Computed values

We ran r²SCAN on BaB2S4 in P2_1/c, monoclinic and found that its r.m.s. amplitude of vibration of barium parallel to the a axis at 298 K is 0.111 Å, its r.m.s. amplitude of vibration of barium parallel to the b axis at 298 K is 0.109 Å, its 298 K rms displacement ⟨u_c²⟩^(1/2) of barium atoms is 0.118 Å, its r.m.s. amplitude of vibration of boron parallel to the a axis at 298 K is 0.098 Å, its r.m.s. amplitude of vibration of boron parallel to the b axis at 298 K is 0.086 Å and its 298 K rms displacement ⟨u_c²⟩^(1/2) of boron atoms is 0.088 Å. We ran r²SCAN on AgMgRhF6 in P-31c and found that its 298 K rms displacement ⟨u_c²⟩^(1/2) of silver atoms is 0.106 Å, its rms displacement of Ag perpendicular to c at 298 K is 0.128 Å, its 298 K rms displacement ⟨u_c²⟩^(1/2) of magnesium atoms is 0.134 Å, its rms displacement of Mg perpendicular to c at 298 K is 0.098 Å, its 298 K rms displacement ⟨u_c²⟩^(1/2) of rhodium atoms is 0.114 Å and its rms displacement of Rh perpendicular to c at 298 K is 0.090 Å. When Cd2SnGeP4 in I-4, tetragonal is calculated with r²SCAN, the 298 K rms displacement ⟨u_c²⟩^(1/2) of cadmium atoms is 0.118 Å, the rms displacement of Cd perpendicular to c at 298 K is 0.114 Å, the 298 K rms displacement ⟨u_c²⟩^(1/2) of tin atoms is 0.090 Å, the rms displacement of Sn perpendicular to c at 298 K is 0.093 Å, the 298 K rms displacement ⟨u_c²⟩^(1/2) of germanium atoms is 0.086 Å and the rms displacement of Ge perpendicular to c at 298 K is 0.089 Å. When Ca2NbWO6 in P2_1/c, monoclinic is calculated with r2SCAN+U, the r.m.s. amplitude of vibration of calcium parallel to the a axis at 298 K is 0.084 Å, the r.m.s. amplitude of vibration of calcium parallel to the b axis at 298 K is 0.080 Å, the 298 K rms displacement ⟨u_c²⟩^(1/2) of calcium atoms is 0.087 Å, the r.m.s. amplitude of vibration of niobium parallel to the a axis at 298 K is 0.057 Å, the r.m.s. amplitude of vibration of niobium parallel to the b axis at 298 K is 0.055 Å and the 298 K rms displacement ⟨u_c²⟩^(1/2) of niobium atoms is 0.056 Å.